{"formula": "monoclinic WAs₂", "sg": "C2/m, monoclinic", "case": "point defect Sc_W, 1/12 substitution", "xc": "HSE03", "electronic density of states near the Fermi level (within about 0.4 eV) [states/eV per atom]": 0.322}